Computed values

gamma-titanium monoaluminide, Si-for-Al substitution, 1 in every 16 substituted by DFT (LDA) (remark: doubtful: it includes the strain energy of another functional's geometry) => substitution energy E$_{sub}$ -0.59 eV
CGe$_3$Si$_4$ (Pm), S-for-C substitution (site 2 of 2), 1 in every 4 substituted by DFT-PBE => substitution energy E$_{sub}$ -1.38 eV
HfReS$_2$Se$_2$ (P$\bar{6}$m2), As-for-Se substitution, biaxially strained by +2.4% in the ordered crystal's own (0001) plane, 1 out of 8 by rev-vdW-DF2 => substitution energy E$_{sub}$ 1.95 eV
IrPtSi$_2$ (Pmn2$_1$), Ge-for-Si substitution (site 1 of 2), 1 in every 16 substituted by SevenNet-l3i5 (machine-learned potential) => substitution energy E$_{sub}$ 0.53 eV
C15 LaRu$_2$, Pt-for-Ru substitution, 1 in every 16 substituted by AM05 (remark: doubtful: it includes the strain energy of another functional's geometry) => substitution energy E$_{sub}$ -1.81 eV
β-Si3N4 (P63/m), O substituting for N (site 1 of 2), 1 in 24 by DFT-PBE (remark: doubtful: it includes the strain energy of another functional's geometry) => substitution energy E$_{sub}$ 1.28 eV
hexagonal yttrium disilicide, Hf-for-Y substitution, 1 in every 12 substituted by PET-OMAD-S (machine-learned potential) => substitution energy E$_{sub}$ 1.31 eV
WMoO6 (P4mm), N substituting for O (next to 1 Mo), 1 in 24 by DFT-PBE (remark: doubtful: it includes the strain energy of another functional's geometry) => substitution energy E$_{sub}$ 4.35 eV
In2PSb (P3m1), Si substituting for Sb, under +0.5% of biaxial strain in the (0001) plane, 1 in 9 by DFT (LDA) => substitution energy E$_{sub}$ 0.72 eV
WC (Immm), O substituting for C, under -1.5% of biaxial strain in the (110) plane, 1 in 16 by DFT-r2SCAN => substitution energy E$_{sub}$ -2.52 eV
Mg6HgSn (P4/mmm), As substituting for Sn, 1 in 4 by DFT-PBE => substitution energy E$_{sub}$ -0.27 eV
delta′-niobium(III) nitride, Ta-for-Nb substitution, 1 in every 18 substituted by LAK (remark: doubtful: it includes the strain energy of another functional's geometry) => substitution energy E$_{sub}$ -0.15 eV
Ge$_5$Si (P2$_1$), Bi-for-Si substitution, 1 in every 4 substituted by DFT-PBE (remark: doubtful: it includes the strain energy of another functional's geometry) => substitution energy E$_{sub}$ 0.92 eV
C$_2$SiTi (P3m1), Ta-for-Ti substitution (site 2 of 3), 1 in every 9 substituted by SCAN (remark: doubtful: it includes the strain energy of another functional's geometry) => substitution energy E$_{sub}$ 0.95 eV
SnSi5 (P-3m1), In substituting for Si (site 4 of 5), 1 in 30 by DFT (LDA) => substitution energy E$_{sub}$ 0.83 eV
N$_3$NbTa$_5$ (Cm), S-for-N substitution (site 2 of 2), 1 in every 9 substituted by vdW-DF-cx (remark: doubtful: it includes the strain energy of another functional's geometry) => substitution energy E$_{sub}$ 3.95 eV
SnGeS3Se (C2/m), Br substituting for S (next to 1 Ge and 2 Sn), 1 in 12 by MACE-MPA-0 (machine-learned potential) => substitution energy E$_{sub}$ -0.59 eV
α-germanium(II) telluride, Sb-for-Ge substitution, 1 in every 16 substituted by SevenNet-l3i5 (machine-learned potential) => substitution energy E$_{sub}$ 0.08 eV
Ni$_4$ZnZr (F$\bar{4}$3m), Ti-for-Zr substitution, 1 in every 4 substituted by DFT-PBEsol => substitution energy E$_{sub}$ 0.68 eV
Al$_3$GaN$_4$ (Pm), C-for-N substitution (site 2 of 4), 1 in every 16 substituted by DFT-PBEsol => substitution energy E$_{sub}$ 4.59 eV
Ge$_3$N$_8$Si$_3$ (P$\bar{6}$), Ga-for-Si substitution, 1 in every 6 substituted by DFT (LDA) => substitution energy E$_{sub}$ 3.52 eV
ZrNb3C4 (R-3m), N substituting for C (next to 6 Nb), 1 in 16 by MACE-MPA-0 (machine-learned potential) => substitution energy E$_{sub}$ -1.09 eV
Sn3Si5 (P1), Sb substituting for Si (site 4 of 5), 1 in 20 by DFT-PBEsol => substitution energy E$_{sub}$ 0.27 eV
fcc cobalt metal, Ir substitutional, 1 in every 27 substituted by SevenNet-l3i5 (machine-learned potential) => substitution energy E$_{sub}$ 0.08 eV
La$_2$NP (R$\bar{3}$m), Pr-for-La substitution, 1 in every 14 substituted by SevenNet-0 (machine-learned potential) => substitution energy E$_{sub}$ 0.15 eV
GaIn$_3$Se$_3$Te (P3m1), S-for-Se substitution (site 3 of 3), 1 in every 12 substituted by SevenNet-0+D3(BJ) (machine-learned potential) => substitution energy E$_{sub}$ -0.16 eV
Ge$_4$Si$_3$Sn (Amm2), Sb-for-Sn substitution, -2% biaxial strain in the (001) plane, 1/4 doping by AM05 => substitution energy E$_{sub}$ 0.49 eV
Ge$_6$Si (P1), Ga-for-Ge substitution (site 1 of 12), 1 in every 24 substituted by optB88-vdW (remark: doubtful: it includes the strain energy of another functional's geometry) => substitution energy E$_{sub}$ 0.06 eV
GaInTe$_2$ (R$\bar{3}$m), Pb-for-In substitution, 1 in every 13 substituted by PET-MAD-S 1.6 (machine-learned potential) => substitution energy E$_{sub}$ 0.01 eV
η-MgZn$_2$, In-for-Mg substitution, 1 in every 12 substituted by DFT-PBEsol (remark: doubtful) => substitution energy E$_{sub}$ 0.69 eV
ZB gallium monoarsenide, Al-for-Ga substitution, 1 in every 16 substituted by PET-MAD-S 1.6+D3(BJ) (machine-learned potential) => substitution energy E$_{sub}$ -0.30 eV
Al$_5$GaSb$_6$ (Pm), Mg-for-Al substitution (site 2 of 5), 1 in every 10 substituted by WC (remark: doubtful: it includes the strain energy of another functional's geometry) => substitution energy E$_{sub}$ 0.47 eV